DFT results

Sc-terminated ScSi(010) slab with one As atom substituted for Sc in its uppermost atomic plane, axes c < a < b, As relaxes off the site by RPBE on rescaled rev-vdW-DF2 geometries (remark: the same calculation in rev-vdW-DF2 missed its lab check on pure metals; metastable, as the impurity lies over 1 eV lower away from the site) → substitution energy (As taken from gaseous AsH3 minus 3/2 H2, Sc returned to solid Sc) 1.20 eV, segregation energy (from the like site 4.8 Å deep, negative if this site is favored) -1.27 eV
Ni in place of one Si atom 4.1 Å below the Si-terminated NbSi2(10-12) surface by r2SCAN+rVV10 on rescaled rev-vdW-DF2 geometries (remark: the same calculation in rev-vdW-DF2 missed its lab check on pure metals) → substitution energy (Ni taken from ferromagnetic solid Ni, Si returned to solid Si) 1.45 eV
W in place of one Al atom in the top plane of the Al-terminated Al3Ti(110) surface by BEEF-vdW on rescaled rev-vdW-DF2 geometries (remark: the same calculation in rev-vdW-DF2 missed its lab check on pure metals) → substitution energy (W taken from solid W, Al returned to solid Al) 2.45 eV, segregation energy (from the like site 5.4 Å deep, negative if this site is favored) 0.94 eV
Mo in place of one Si atom 2.5 Å below the Ni/Si-terminated NiSi(111) surface, axes b < a < c by BEEF-vdW on rescaled rev-vdW-DF2 geometries (remark: the same calculation in rev-vdW-DF2 missed its lab check on pure metals; a whole plane shifted sideways, so it may depend on the slab's size) → substitution energy (Mo taken from solid Mo, Si returned to solid Si) 1.87 eV, segregation energy (from the like site 4.9 Å deep, negative if this site is favored) -0.59 eV
Ru in place of one N atom in the top plane of the N-terminated ε-TaN(10-11) surface by RPBE on rescaled rev-vdW-DF2 geometries (remark: the same calculation in rev-vdW-DF2 missed its lab check on pure metals) → substitution energy (Ru taken from solid Ru, N returned to gaseous NH3 minus 3/2 H2) 1.69 eV, segregation energy (from the like site 4.8 Å deep, negative if this site is favored) -4.39 eV
Ta(110) with one top-layer Ta atom replaced by Co by RPBE on rescaled rev-vdW-DF2 geometries (remark: the same calculation in rev-vdW-DF2 missed its lab check on pure metals; a lower magnetic state may have been missed) → substitution energy (Co taken from ferromagnetic solid Co, Ta returned to solid Ta) -0.30 eV
Ti substituting for one Al atom in the top layer of Al/Sc-terminated Al₃Sc(111) by BEEF-vdW on rescaled rev-vdW-DF2 geometries (remark: the same calculation in rev-vdW-DF2 missed its lab check on pure metals; not fully relaxed; magnetic, but relaxed without spin) → substitution energy (Ti taken from solid Ti, Al returned to solid Al) 0.94 eV, segregation energy (from the like site 4.9 Å deep, negative if this site is favored) 0.10 eV
single carbon atom substituted into the rhodium lattice 1.2 Å beneath the (110) face, C relaxes off the site by r2SCAN+rVV10 on rescaled rev-vdW-DF2 geometries (remark: the same calculation in rev-vdW-DF2 missed its lab check on pure metals) → substitution energy (C taken from gaseous CH4 minus 2 H2, Rh returned to solid Rh) 2.36 eV, segregation energy (from the like site 5.2 Å deep, negative if this site is favored) -1.16 eV
substitutional Ir at the Al site 4.2 Å below the Al/Ni-terminated NiAl(110) surface by RPBE on rescaled rev-vdW-DF2 geometries (remark: the same calculation in rev-vdW-DF2 missed its lab check on pure metals) → substitution energy (Ir taken from solid Ir, Al returned to solid Al) 1.30 eV
S in place of one Ir atom in the top plane of the Ir(111) surface, S relaxes off the site by RPBE on rescaled rev-vdW-DF2 geometries (remark: the same calculation in rev-vdW-DF2 missed its lab check on pure metals) → substitution energy (S taken from gaseous H2S minus H2, Ir returned to solid Ir) 0.11 eV, segregation energy (from the like site 4.4 Å deep, negative if this site is favored) -2.73 eV
Pd-for-Ta substitution in amorphous Ta₃₆Si₁₄N₅₀, mean over sites by PBEsol on r2SCAN geometries (remark: not checked against measurements; a learned potential made the glass; the glass settled further at some sites; only 1 site gave a value) → substitution energy (against bulk Pd and bulk Ta) 1.42 eV
one W atom filling a single Ta vacancy 0.8 Å beneath the Si-terminated (101̄2) facet of TaSi₂ by BEEF-vdW on rescaled rev-vdW-DF2 geometries (remark: the same calculation in rev-vdW-DF2 missed its lab check on pure metals) → substitution energy (W taken from solid W, Ta returned to solid Ta) 0.38 eV, segregation energy (from the like site 4.2 Å deep, negative if this site is favored) -0.19 eV
one B atom filling a single Co vacancy 0.7 Å beneath the Si-terminated (111) facet of CoSi₂ by rev-vdW-DF2 (remark: this method missed its lab check on pure metals; the thin clean slab is slightly more stable with its upper planes slid) → substitution energy (B taken from gaseous BH3 minus 3/2 H2, Co returned to ferromagnetic solid Co) 0.33 eV, segregation energy (from the like site 3.8 Å deep, negative if this site is favored) -0.27 eV
single platinum atom substituted into the ruthenium lattice 0.7 Å beneath the (101̄0) face by r2SCAN+rVV10 on rescaled rev-vdW-DF2 geometries (remark: the same calculation in rev-vdW-DF2 missed its lab check on pure metals) → substitution energy (Pt taken from solid Pt, Ru returned to solid Ru) -0.43 eV, segregation energy (from the like site 4.6 Å deep, negative if this site is favored) -0.35 eV
single oxygen atom substituted into the tungsten lattice 1.5 Å beneath the (100) face, O relaxes off the site by r2SCAN+rVV10 on rescaled rev-vdW-DF2 geometries (remark: the same calculation in rev-vdW-DF2 missed its lab check on pure metals; metastable, as a structure with a displaced host atom lies over 1 eV lower) → substitution energy (O taken from gaseous H2O minus H2, W returned to solid W) 0.97 eV, segregation energy (from the like site 4.6 Å deep, negative if this site is favored) -2.65 eV
N_Mo defect at a depth of 4.6 Å in Mo/Si-terminated tetragonal MoSi₂(110), N relaxes off the site by BEEF-vdW on rescaled rev-vdW-DF2 geometries (remark: the same calculation in rev-vdW-DF2 missed its lab check on pure metals) → substitution energy (N taken from gaseous NH3 minus 3/2 H2, Mo returned to solid Mo) 5.30 eV
substitutional Hf at the Ir site 4.4 Å below the Al/Ir-terminated IrAl(110) surface by r2SCAN+rVV10 on rescaled rev-vdW-DF2 geometries (remark: the same calculation in rev-vdW-DF2 missed its lab check on pure metals) → substitution energy (Hf taken from solid Hf, Ir returned to solid Ir) 2.27 eV
Pt substituting for one Ti atom at a depth of 1.8 Å in Si-terminated C54 TiSi₂(111), axes a < b < c by BEEF-vdW on rescaled rev-vdW-DF2 geometries (remark: the same calculation in rev-vdW-DF2 missed its lab check on pure metals; the clean surface is partly reconstructed) → substitution energy (Pt taken from solid Pt, Ti returned to solid Ti) 1.09 eV, segregation energy (from the like site 4.7 Å deep, negative if this site is favored) -0.37 eV
single C_Si defect 1.9 Å beneath the Si-terminated PtSi(011) surface, axes b < a < c, C relaxes off the site by r2SCAN+rVV10 on rescaled rev-vdW-DF2 geometries (remark: the same calculation in rev-vdW-DF2 missed its lab check on pure metals) → substitution energy (C taken from gaseous CH4 minus 2 H2, Si returned to solid Si) 4.86 eV, segregation energy (from the like site 5.1 Å deep, negative if this site is favored) -0.31 eV
single Ru_Al defect 4.7 Å beneath the Al-terminated (001) surface of θ-CuAl₂ by RPBE on rescaled rev-vdW-DF2 geometries (remark: the same calculation in rev-vdW-DF2 missed its lab check on pure metals) → substitution energy (Ru taken from solid Ru, Al returned to solid Al) -0.15 eV
single gallium atom substituted into the molybdenum lattice 5.2 Å beneath the (111) face by BEEF-vdW on rescaled rev-vdW-DF2 geometries (remark: the same calculation in rev-vdW-DF2 missed its lab check on pure metals) → substitution energy (Ga taken from gaseous GaH3 minus 3/2 H2, Mo returned to solid Mo) -1.01 eV
Au on Ta's site in amorphous Ru37Ta37N26, mean over sites by PBEsol on r2SCAN geometries (remark: not checked against measurements; a learned potential made the glass; only 2 sites gave a value) → substitution energy (against bulk Au and bulk Ta) 2.78 eV
Pt replacing one Rh atom at a depth of 0.5 Å in Si-terminated RhSi(011) (MnP structure), axes b < a < c by BEEF-vdW on rescaled rev-vdW-DF2 geometries (remark: the same calculation in rev-vdW-DF2 missed its lab check on pure metals) → substitution energy (Pt taken from solid Pt, Rh returned to solid Rh) -0.02 eV, segregation energy (from the like site 3.3 Å deep, negative if this site is favored) -0.21 eV
substitutional In at the Co site 0.2 Å below the Al/Co-terminated CoAl(110) surface, In relaxes off the site by BEEF-vdW on rescaled rev-vdW-DF2 geometries (remark: the same calculation in rev-vdW-DF2 missed its lab check on pure metals) → substitution energy (In taken from gaseous InH3 minus 3/2 H2, Co returned to ferromagnetic solid Co) -2.02 eV, segregation energy (from the like site 4.1 Å deep, negative if this site is favored) -3.71 eV
Si-terminated ZrSi₂(021) slab with one Ge atom substituted for Si in its uppermost atomic plane, axes c < a < b by RPBE on rescaled rev-vdW-DF2 geometries (remark: the same calculation in rev-vdW-DF2 missed its lab check on pure metals) → substitution energy (Ge taken from solid Ge, Si returned to solid Si) -0.27 eV, segregation energy (from the like site 5.6 Å deep, negative if this site is favored) -0.49 eV
single Mo-for-Si substitution 0.6 Å beneath the terminating Ni layer of δ-Ni₂Si(100), axes b < a < c by BEEF-vdW on rescaled rev-vdW-DF2 geometries (remark: the same calculation in rev-vdW-DF2 missed its lab check on pure metals; the clean slab may be magnetic) → substitution energy (Mo taken from solid Mo, Si returned to solid Si) 2.54 eV
Zn in place of one Co atom 3.0 Å below the Co/Si-terminated CoSi(100) surface by RPBE on rescaled rev-vdW-DF2 geometries (remark: the same calculation in rev-vdW-DF2 missed its lab check on pure metals; the clean slab may be magnetic) → substitution energy (Zn taken from solid Zn, Co returned to ferromagnetic solid Co) 1.73 eV
substitutional F at the Ti site 3.8 Å below the Si/Ti-terminated Ti₅Si₃(0001) surface, F relaxes off the site by r2SCAN+rVV10 on rescaled rev-vdW-DF2 geometries (remark: the same calculation in rev-vdW-DF2 missed its lab check on pure metals; the slab may have a lower magnetic state) → substitution energy (F taken from gaseous HF minus ½ H2, Ti returned to solid Ti) 3.60 eV
C in place of one Mo atom 0.6 Å below the Si-terminated Mo3Si(110) surface, C relaxes off the site by RPBE on rescaled rev-vdW-DF2 geometries (remark: the same calculation in rev-vdW-DF2 missed its lab check on pure metals) → substitution energy (C taken from gaseous CH4 minus 2 H2, Mo returned to solid Mo) 4.34 eV, segregation energy (from the like site 4.1 Å deep, negative if this site is favored) -0.13 eV
Cl in place of one Cu atom 3.7 Å below the Cu(110) surface by BEEF-vdW on rescaled rev-vdW-DF2 geometries (remark: the same calculation in rev-vdW-DF2 missed its lab check on pure metals) → substitution energy (Cl taken from gaseous HCl minus ½ H2, Cu returned to solid Cu) 2.21 eV
silver substituted for one titanium atom lying 4.2 Å beneath the aluminum-terminated (110) surface of gamma TiAl, indices of the four-atom cell by rev-vdW-DF2 (remark: this method missed its lab check on pure metals) → substitution energy (Ag taken from solid Ag, Ti returned to solid Ti) 0.80 eV
In in place of one Pd atom 2.3 Å below the Pd(111) surface by r2SCAN+rVV10 on rescaled rev-vdW-DF2 geometries (remark: the same calculation in rev-vdW-DF2 missed its lab check on pure metals) → substitution energy (In taken from gaseous InH3 minus 3/2 H2, Pd returned to solid Pd) -4.39 eV, segregation energy (from the like site 4.5 Å deep, negative if this site is favored) -0.17 eV